* YNiAl₂(100) in Cmmm, orthorhombic, slab thickness = 10.4 Å: DFT (PBEsol) N(E) within ~0.2 eV of EF 0.813 states/eV per atom